GGA-PBE gives HfNbW2C3 [R3m, No. 160] a cell parameter a of 3.143 Å and a length of lattice vector c of 30.29 Å.
SCAN predicts that the neutral barium vacancy (site 1 of 3) in Ba5SrO6 [C2/m, No. 12] (24-atom simulation cell, with respect to the elemental phases) (remark: doubtful: it includes the strain energy of another functional's geometry) has a formation energy of 7.11 eV.
PBE+D3(BJ) predicts that the neutral sulfur vacancy (site 7 of 7) in NbW3S7Se [Pm, No. 6] (24-atom simulation cell, with respect to the elemental phases) has a formation energy of 3.15 eV.
PBEsol+D3(BJ) gives the (10-10) surface of wurtzite InN [P63mc] (15.3 Å film) (remark: doubtful: it includes the strain energy of another functional's geometry) a surface formation energy of 1.68 J/m².